sinoite (Si2N2O), Sb_Si, net magnetization 1 μB (q = -2), 0 μB (q = -3), metastable geometry for q = -3 by DD-r2SCAN (remark: one charge is never the lowest (negative U); the same atoms are lower as another defect; such values missed their lab check) -> vertical photoionisation energy for electron release from charge state -3 2.84 eV, vertical emission energy for radiative hole capture at charge state -3 5.20 eV, Franck-Condon photoionization energy for hole release from charge -2 8.01 eV
ZrHfO4 (Pc, no. 7), Sb_Hf, N↑ − N↓ equivalent to 1 μB at q = -4 and 0 μB at q = -5 by HISS (remark: one charge is never the lowest (negative U); the same atoms are lower as another defect; an unsure charge correction; such values missed their lab check) -> vertical photoionisation energy for electron release from charge state -5 2.34 eV
sapphire (Al2O3), (H_i–Ga_Al) defect complex, net magnetization 1 μB (q = -2), 0 μB (q = -3), metastable geometry for q = -3 by HSE06 hybrid DFT (remark: the pair isn't bound at some charges; such energies were too low in their lab check) -> vertical photoionisation energy for electron release from charge state -3 1.56 eV, vertical emission energy for radiative hole capture at charge state -3 6.56 eV
low quartz (SiO2), (H_i–P_Si) defect complex, N↑ − N↓ equivalent to 0 μB at q = 0 and 1 μB at q = -1 by HISS (remark: one charge is never the lowest (negative U); such values missed their lab check) -> vertical photoionisation energy for electron release from charge state -1 3.24 eV, vertical emission energy for radiative hole capture at charge state -1 5.73 eV
beta-Si3N4 (P63/m), Ti on Si's site next to a vacancy of N, on the N site with 3 Si neighbours at a mean 1.74 Å, net spin 1 μB at charge -2 and 2 μB at charge -3 by HISS (remark: the spin is unsure; such values missed their lab check) -> vertical photoionisation energy for electron release from charge state -3 1.16 eV, vertical emission energy for radiative hole capture at charge state -3 5.46 eV
m-ZrO2, F_O, at the O site with 3 Zr neighbors (average distance 2.09 Å), spin moment 0 μB in the +1 charge state and 1 μB in the 0 charge state by DD-r2SCAN (remark: such values missed their lab check) -> vertical photoionisation energy for electron release from charge state 0 1.41 eV